crystal; symmetry; functional; remark; volume per atom [A^3/atom]
Cr2Au5Si; Pbam; DFT (PBEsol); not the ground state; 16
Ba4SbTe2F; I4/mmm; HSE06 hybrid DFT; -; 41